We ran RPBE on NbN (space group Fm-3m, #225) (in compression along [100], other stresses relaxed) (remark: in r2SCAN the structure is unstable, or nearly so, even before it's strained) and found that its true compressive stress at 23% compression is 374.5 GPa, its true compressive stress at 23.5% compression is 378.0 GPa, its true compressive stress at 24% compression is 375.0 GPa, its true compressive stress at 25% compression is 373.5 GPa, its true compressive stress at 25.5% compression is 381.6 GPa and its true compressive stress at 26% compression is 371.7 GPa. We ran DFT (PBEsol) on Ru (space group Fm-3m, #225) (in compression along [110], other stresses relaxed) and found that its true compressive stress at 0.8% compression is 4.30 GPa, its true compressive stress at 2% compression is 11.3 GPa, its true compressive stress at 4% compression is 24.6 GPa and its true compressive stress at 6% compression is 40.6 GPa.